Calculated properties

r2SCAN+rVV10 gives the band of the O-H stretch of hydrogen-bonded OH bonded to Hf and Si (one mode per cell) at the reacting site after the step O-H* + HfBr4 → O-HfBr3* + HBr on low-cristobalite SiO<sub>2</sub>(101) (single-silanol coverage: 4.9 nm⁻²) (1.6 nm² cell) (remark: the product may have lower forms) a mean bond length ⟨r⟩ of the stretching bonds of 0.979 angstrom, a bond-parallel Cartesian force constant k<sub>∥</sub> between the two bonded atoms of 42.4 eV/Å² and a H-bond contact distance between H and O of 2.11 angstrom.
ωB97X-D3(BJ) gives gaseous GaCl2(NMe2)⁺ (doublet, cation of: dichloro(dimethylamido)gallium) a Hirshfeld charge of the gallium atom of 0.66 e, a Hirshfeld net atomic charge on each chlorine of -0.08 e, a Hirshfeld (stockholder) charge on the dimethylamido moiety of 0.50 e, a Ga Hirshfeld spin population of 0.04, a Hirshfeld spin population on each Cl atom of 0.00 and a sum of Hirshfeld atomic spin populations over the dimethylamido ligand of 0.96.